Computed values

With r2SCAN+rVV10, we obtain for the reaction O-H* + MoCl5 → O-MoCl4* + HCl at a full inhibitor layer of 2,2,6,6-tetramethyl-3,5-heptanedione (enol) (bound by Hthd + OH* → C11H19O2* + H2O; 1.4 per nm²) on amorphous SiO2 with 4.1 OH per nm² (1.45 nm² cell) (remark: not checked against measurements; one patch of a glass that a learned potential made; the reference layer relaxed to a lower form; the slab has a lower form) an ETS − E(separated reactants) of 0.42 eV, an ETS − EIS, with the adsorbed state as initial state (IS) of 1.08 eV, a change in transition-state energy due to the inhibitor (inhibited − uninhibited, most favorable site on each) of 0.83 eV, an E(adsorbed products) − E(separated reactants) of 0.38 eV and an E(separated products) − E(separated reactants) of 0.49 eV.

Calculations on the reaction HfI4 → HfI3* + I* at a full inhibitor layer of acetic acid (bound by AcOH → C2H3O2* + ½ H2; 7.6 per nm²) on bare Ru(0001) (1.57 nm² cell) with optB88-vdW//r2SCAN+rVV10 (remark: not checked against measurements; from a constrained structure, not a true saddle; the inhibitors move aside, over an unknown barrier; the top may be a constrained point on the way into the layer) yield an ETS − E(separated reactants) of 0.62 eV and a change in transition-state energy due to the inhibitor (inhibited − uninhibited, most favorable site on each) of 5.26 eV.

With rev-vdW-DF2//r2SCAN+rVV10, we obtain for the reaction N-H* + HfCl4 → N-HfCl3* + HCl at a full inhibitor layer of hexafluoroacetylacetone (enol) (bound by Hhfac + NH2* → C5HO2F6* + NH3; 1.7 per nm²) on NH2/NH-terminated amorphous Si3N4 (4.3 NH2/nm², 4.3 NH/nm²) (supercell area of 1.16 nm²) (remark: not checked against measurements; its edge-sharing tetrahedra may be unusually reactive; one patch of a glass that a learned potential made; the slab has a lower form) an ETS − E(separated reactants) of 1.07 eV, an ETS − EIS, with the adsorbed state as initial state (IS) of 1.62 eV, a change in transition-state energy due to the inhibitor (inhibited − uninhibited, most favorable site on each) of 2.14 eV, an E(adsorbed products) − E(separated reactants) of 0.80 eV and an E(separated products) − E(separated reactants) of 0.38 eV.

Calculations on the reaction Mo(cht)(CO)3 → C10H7MoO3* + H* (by C-H scission; Mo(cht)(CO)3 = tricarbonyl(cycloheptatriene)molybdenum) at a full inhibitor layer of bis(dimethylamino)dimethylsilane (bound by SiMe2(NMe2)2 → SiC4H12N* + C2H6N*; 1.3 per nm²), less one molecule per cell, on bare tungsten(110) (supercell area of 1.48 nm²) with optB88-vdW//r2SCAN+rVV10 (remark: not checked against measurements) yield an ETS − E(separated reactants) of -3.60 eV, an ETS − EIS, with the adsorbed state as initial state (IS) of 0.72 eV, a change in transition-state energy due to the inhibitor (inhibited − uninhibited, most favorable site on each) of 1.11 eV and an E(adsorbed products) − E(separated reactants) of -4.48 eV.

With r2SCAN+rVV10, we obtain for the reaction O-H* + MoCl5 → O-MoCl4* + HCl at a full inhibitor layer of butyl(dimethylamino)dimethylsilane (bound by SiMe2(nBu)(NMe2) + H* → SiC6H15* + C2H7N; 2.7 per nm²) on a-Al2O3 slab with 7.2 surface OH per nm² (supercell area of 1.11 nm²) (remark: not checked against measurements; a higher saddle may lie on the way; from a constrained structure, not a true saddle; one patch of a glass that a learned potential made; the slab has a lower form) an ETS − E(separated reactants) of 2.39 eV, an ETS − EIS, with the adsorbed state as initial state (IS) of 3.04 eV and a change in transition-state energy due to the inhibitor (inhibited − uninhibited, most favorable site on each) of 3.71 eV.

With rev-vdW-DF2//r2SCAN+rVV10, we obtain for the reaction O-H* + Hf(NEtMe)4 → O-Hf(NEtMe)3* + HNEtMe (Hf(NEtMe)4 = tetrakis(ethylmethylamido)hafnium) at a full inhibitor layer of butanethiol (bound by BuSH + OH* → C4H9S* + H2O; 3.3 per nm²), less one molecule per cell, on amorphous HfO2 with 6.7 OH per nm² (1.19 nm² cell) (remark: not checked against measurements; one patch of a glass that a learned potential made) an ETS − E(separated reactants) of -0.75 eV, an ETS − EIS, with the adsorbed state as initial state (IS) of 0.27 eV, a change in transition-state energy due to the inhibitor (inhibited − uninhibited, most favorable site on each) of 1.01 eV, an E(adsorbed products) − E(separated reactants) of -1.39 eV and an E(separated products) − E(separated reactants) of -1.26 eV.